Computed values

With r²SCAN+SOC, we obtain for MoWAl (space group Cmcm) a volume of 15.4 Å³ per atom.
Calculations on WTa (space group #129) with rSCAN yield a volume of 16.9 Å³ per atom.
With N12, we obtain for In4AsPBi2 (space group I-4) (+1.5% biaxial strain in the (001) plane) a volume of 32.5 Å³ per atom.
With PBEsol, we obtain for InRh₂Mg (space group #123) a volume of 15.4 Å³ per atom.
Calculations on ordered LiIn₀.₅Al₀.₅SeS (space group #5) with PET-MAD-S 1.6 (machine-learned potential) yield a volume of 22.7 Å³ per atom.
Calculations on V₆CN₅ (space group #164) with PET-OMat-S (machine-learned potential) yield a volume of 8.8 Å³ per atom.
Calculations on ordered Cd₀.₂₅Zn₀.₇₅S₀.₅Te₀.₅ (space group #160) with r2SCAN yield a volume of 25.3 Å³ per atom.
Calculations on NiMnBaSbAs (space group #20) with PBEsol yield a volume of 21.8 Å³ per atom.
Calculations on ordered AgAlS₀.₅Se₁.₅ (space group #5) (under uniaxial strain of +3.6% in the [100] direction) with r²SCAN+rVV10 yield a volume of 23.5 Å³ per atom.
Calculations on ordered CuGaSe₀.₅Te₁.₅ (space group #5) ((001)-plane biaxial strain: -3.6%) with r²SCAN+SOC yield a volume of 24.9 Å³ per atom.
With PBEsol, we obtain for CuSbTe (space group #15) (remark: doubtful: two programs disagree under PBEsol) a volume of 23.2 Å³ per atom.
Calculations on ordered Zn₀.₂₅Cd₀.₅Hg₀.₂₅S₀.₇₅Se₀.₂₅ (space group #6) with PBEsol yield a volume of 24.2 Å³ per atom.
Calculations on InBa₅ (space group #123) ((100)-plane biaxial strain: -1.2%) with HSE12 yield a volume of 57.6 Å³ per atom.
With SevenNet-l3i5 (machine-learned potential), we obtain for In₃Hg₂Cu₃Te₈ (space group #81) a volume of 32.6 Å³ per atom.
With SCAN+rVV10, we obtain for Ti₃Te (space group #223) a volume of 17.2 Å³ per atom.
Calculations on GaZn₂CuTe₄ (space group #121) ((100)-plane biaxial strain: +0.8%) with MACE-MPA-0 (machine-learned potential) yield a volume of 29.4 Å³ per atom.